Computed values

Formula, Case, Functional, Remark, Result
bare amorphous InGaZnO4, "N atom (bonded to 2 C and Sn) of intact adsorbed Sn(NMe2)4, coverage 0.86 per nm²", r2SCAN on r2SCAN+rVV10 geometries, "one small patch, and a learned potential made the glass", "ground-state Bader charge of N -1.27 e; QTAIM charge of N in the presence of the core hole, including the hole's charge -1.19 e; Bader electrons gained by the adsorbate upon core-hole creation (overestimates the charge transfer) 0.22"
gas-phase reaction V(NEtMe)4 + H2O → V(NEtMe)3(OH) + HNEtMe, -, PBE0-D3(BJ), -, "modulus of the imaginary harmonic frequency of the transition structure 656 cm-1; dTS(O-H), breaking bond 1.135 angstrom; dTS(V-N), breaking bond 2.063 angstrom; dTS(N-H), forming bond 1.348 angstrom; dTS(V-O), forming bond 2.238 angstrom"
SiO2 on Si(110), Si atom (bonded to 3 O at 1.62 to 1.64 Å and 1 Si at 2.43 Å; 1.8 Å from the defect's centre; 0.6 Å into the Si from the interface) at a Si vacancy (charge +1; spin moment 1 μB; 1.0 Å into the Si from the interface) in a stack, r2SCAN ΔSCF on HSE06 geometries, atoms' shifts narrowly missed their lab check; one small model of the interface; the mean of any spin-split line; atoms move off their sites; the frozen core made Si's shifts 12% too large in test molecules, "ΔBE (Si 2p, same atom, with defect minus without) 2.52 eV"
polar o-HfO2 co-doped on the cation sublattice with In (3.12%) and Nb (3.12%), "unstressed, one Hf30InNbO64 SQS, uniform polarization inversion, polar → tetragonal → reversed polar", LDA, not checked against measurements, "polarization switching barrier 74.1 meV per formula unit; E_reversed − E_initial (dopants fixed in place) -0.6 meV per formula unit; c-axis spontaneous polarization, half the polarization change on switching 56.9 μC/cm2"